| formula | symmetry | functional | bulk modulus B [GPa] |
|---|---|---|---|
| Mg2RhAl3 | R-3m | r²SCAN | 101 |